DFT results

At the r2SCAN+rVV10 level, NH4I (P4/nmm) shows a dNN(N–H) of 1.03 Å and a dNN(H–I) of 2.63 Å.
According to DFT-r2SCAN, tetragonal Pr3Si6N11 (P4bm) has a dNN(Si–N) of 1.68 Å and a dNN(Pr–N) of 2.50 Å.
At the DFT-r2SCAN level, A15 Mo3Al shows a nearest-neighbour Mo–Mo distance of 2.47 Å and a dNN(Mo–Al) of 2.76 Å.
According to r2SCAN+rVV10, monoclinic Sn2O(C4O4)·H2O (C2/m) has a dNN(H–O) of 0.99 Å, a dNN(C–O) of 1.25 Å and a dNN(Sn–O) of 2.07 Å.
According to DFT-r2SCAN, monoclinic FeNi4Ga (C2/m) has a dNN(Fe–Ni) of 2.46 Å, a nearest-neighbour Ni–Ni distance of 2.46 Å and a dNN(Ni–Ga) of 2.48 Å.
According to r2SCAN+rVV10, triclinic C4H6N2O4 (P-1) has a dNN(H–N) of 1.01 Å, a dNN(C–H) of 1.09 Å and a dNN(C–O) of 1.21 Å.
At the r2SCAN+rVV10 level, orthorhombic BaCaMnSe3 (Cmcm) shows a dNN(Mn–Se) of 2.48 Å, a dNN(Ca–Se) of 2.90 Å and a dNN(Ba–Se) of 3.31 Å.
According to DFT-r2SCAN, trigonal Rb3LiCd2H8 (P-3m1) has a dNN(Cd–H) of 1.77 Å, a dNN(Li–H) of 2.19 Å and a dNN(Rb–H) of 2.76 Å.
At the r2SCAN+rVV10 level, tetragonal Ag3SbSe4 (I-42m) shows a dNN(Sb–Se) of 2.53 Å and a dNN(Ag–Se) of 2.61 Å.
According to DFT-r2SCAN, orthorhombic BaNi2In (Pmma) has a nearest-neighbour Ni–Ni distance of 2.51 Å, a dNN(Ni–In) of 2.58 Å and a dNN(Ba–Ni) of 2.93 Å.
At the DFT-r2SCAN level, ScPd2In2 (R-3m) shows a nearest-neighbour Pd–Pd distance of 2.73 Å, a dNN(Pd–In) of 2.76 Å and a dNN(Sc–Pd) of 2.92 Å.
According to DFT-r2SCAN, orthorhombic Ti6Rh5Cu (Immm) has a dNN(Ti–Rh) of 2.64 Å and a dNN(Ti–Cu) of 2.67 Å.
At the DFT-r2SCAN level, tetragonal SmNi2P2 (I4/mmm) shows a dNN(Ni–P) of 2.27 Å and a dNN(Sm–P) of 3.01 Å.
According to r2SCAN+rVV10, monoclinic C10H24Cl2GeP2 (C2/c) has a dNN(C–H) of 1.09 Å, a dNN(C–P) of 1.82 Å, a dNN(Ge–P) of 2.46 Å and a dNN(Ge–Cl) of 2.59 Å.
At the r2SCAN+rVV10 level, tetragonal Cs2RuCl5F (I4mm) shows a dNN(Ru–F) of 1.90 Å, a dNN(Ru–Cl) of 2.30 Å and a dNN(Cs–Cl) of 3.54 Å.
At the r2SCAN+rVV10 level, Hg2In2ZrCl6 (C2/m) shows a dNN(Zr–Cl) of 2.46 Å, a dNN(In–Cl) of 2.94 Å and a dNN(Hg–In) of 3.37 Å.
According to DFT-r2SCAN, La2RhCu (Amm2) has a dNN(Rh–Cu) of 2.83 Å, a dNN(La–Rh) of 2.85 Å and a dNN(La–Cu) of 2.98 Å.
At the DFT-r2SCAN level, orthorhombic ScFeGe (Pnma) shows a dNN(Fe–Ge) of 2.50 Å and a dNN(Sc–Ge) of 2.75 Å.
At the r2SCAN+rVV10 level, rhombohedral Y8Pt3AsTe4 (R-3m) shows a dNN(Y–Pt) of 2.83 Å, a dNN(Y–As) of 2.90 Å and a dNN(Y–Te) of 3.11 Å.
At the DFT-r2SCAN level, hexagonal Ca3InO (P6_3/mmc) shows a dNN(Ca–O) of 2.38 Å and a dNN(Ca–In) of 3.45 Å.
According to DFT-r2SCAN, hexagonal Rb5Hg3F12 (P-62m) has a dNN(Hg–F) of 2.14 Å and a dNN(Rb–F) of 2.75 Å.
At the DFT-r2SCAN level, tetragonal La8PdGe5 (I-4) shows a dNN(La–Pd) of 2.98 Å and a dNN(La–Ge) of 3.05 Å.
At the DFT-r2SCAN level, monoclinic Ba3IrIn3 (C2/m) shows a dNN(Ir–In) of 2.77 Å, a nearest-neighbour In–In distance of 3.14 Å, a dNN(Ba–Ir) of 3.28 Å and a dNN(Ba–In) of 3.48 Å.
According to DFT-r2SCAN, BaGeO3 (P-62m) has a dNN(Ge–O) of 1.72 Å and a dNN(Ba–O) of 2.62 Å.
At the DFT-r2SCAN level, cubic MgCu4Ga (F-43m) shows a nearest-neighbour Cu–Cu distance of 2.42 Å, a dNN(Cu–Ga) of 2.84 Å and a dNN(Mg–Cu) of 2.84 Å.
According to DFT-r2SCAN, orthorhombic NiCu3 (Cmmm) has a dNN(Ni–Cu) of 2.43 Å and a nearest-neighbour Cu–Cu distance of 2.45 Å.
At the DFT-r2SCAN level, trigonal YCu2As2 (P-3m1) shows a dNN(Cu–As) of 2.42 Å and a dNN(Y–As) of 2.90 Å.
According to DFT-r2SCAN, trigonal Ra3HgGe2O8 (P-3m1) has a dNN(Ge–O) of 1.72 Å, a dNN(Hg–O) of 2.36 Å and a dNN(Ra–O) of 2.54 Å.
At the DFT-r2SCAN level, orthorhombic LiBaAcO3 (Cmcm) shows a dNN(Li–O) of 1.89 Å, a dNN(Ac–O) of 2.51 Å and a dNN(Ba–O) of 2.81 Å.
According to DFT-r2SCAN, tetragonal ZrTiAl2 (P4/mmm) has a nearest-neighbour Al–Al distance of 2.91 Å and a dNN(Zr–Ti) of 2.91 Å.
According to DFT-r2SCAN, tetragonal FeCo2AuN (P4/mmm) has a dNN(Co–N) of 1.91 Å, a dNN(Fe–N) of 1.96 Å and a dNN(Fe–Au) of 2.69 Å.
According to r2SCAN+U+rVV10, MnF4 (P21/c) has a dNN(Mn–F) of 1.70 Å.